DFT results

At the MACE-MPA-0 (machine-learned potential) level, MoB-type tungsten monoboride (under biaxial strain of -1% in the (001) plane) shows an energy relative to the unstrained cell of 4.381 meV/atom and a mean in-plane stress, positive in tension of -6.698 GPa.
According to DFT-PBEsol, Al2LuO6Sc in Fm-3m has a theoretical smallest direct gap of 1.789 eV.